Computed values

r2SCAN meta-GGA gives AgNa2Sb (Cmcm) a calculated lowest direct bandgap of 0.99 eV.

r2SCAN meta-GGA gives GaB2P3O12 (C2) a crystal density of 2.99 g/cm^3, an energy relative to competing phases of 17 meV atom⁻¹ and a cohesion energy of 5.71 eV per atom.